DFT results

harmonic transition-state theory on r2SCAN+rVV10//rev-vdW-DF2 predicts that MoOF4* → MoF4* + O* on Mo(110) precovered with 14.3 Al/nm² (1.12 nm² of surface per periodic cell) (remark: the same calculation in rev-vdW-DF2 missed its lab check on clean surfaces' barriers; the barrier may be far too high, as the path may not begin at the reactant's lowest pose; the barrier may be far too high, as the top wasn't joined to the reactant; no saddle, as the path falls straight to the products; may be too fast, as any rise to the separated fragments isn't counted) has a log10 of the fraction of gas-phase collisions with the surface that lead to reaction at 300 °C of 0.0. harmonic transition-state theory on optB88-vdW//rev-vdW-DF2 gives the reaction Rh(C2H4)2(Cp)* → Rh(C2H4)2* + (Cp)* on Rh(211) precovered with 7.3 CO per nm² (1.78 nm² cell) (remark: the same calculation in rev-vdW-DF2 missed its lab check on clean surfaces' barriers; only an estimate, as no saddle converged; may be too fast, as any rise to the separated fragments isn't counted) a decadic logarithm of the reactive sticking coefficient at 300 °C in the absence of blocking by the layer of 0.0. harmonic transition-state theory on RPBE//rev-vdW-DF2 gives the reaction Ir(cod)(Cp)* → Ir(cyclo[CCH2CH2CHCHCH2CH2CH])(Cp)* + H* on Ir(111) precovered with 5.6 CO per nm² (1.61 nm² cell, cod: 1,5-cyclooctadiene) (remark: any barrier to entering the layer is left out; may be too fast, as any rise to the separated fragments isn't counted) a decadic logarithm of the reactive sticking coefficient at 300 °C in the absence of blocking by the layer of -25.9. harmonic transition-state theory on r2SCAN+rVV10//rev-vdW-DF2 gives the reaction RuCp2* → Ru(cyclo[CCHCHCHCH])(Cp)* + H* on Al-terminated RuAl(100) precovered with 16.1 H per nm² (1.61 nm² cell) (remark: the same calculation in rev-vdW-DF2 missed its lab check on clean surfaces' barriers; the barrier may be too high, as the path starts above the reactants' lowest state; the barrier may be too low, as DFT didn't follow the whole path; any barrier to entering the layer is left out; may be too fast, as any rise to the separated fragments isn't counted) a decadic logarithm of the reactive sticking coefficient at 300 °C in the absence of blocking by the layer of 0.0.